Simulation summary

- Bi2SbSe4 [C2/m]: r²SCAN+rVV10 lightness in the CIE L*a*b* color space 76, a* (CIELAB colour) -2, CIELAB yellow-blue coordinate b* -4, C* value in CIELAB color space 4
- Ti₃WGa₂ [P4/mmm]: DFT (r2SCAN) lightness in the CIE L*a*b* color space 79, a* (CIELAB colour) -2, CIELAB yellow-blue coordinate b* 3, C* value in CIELAB color space 3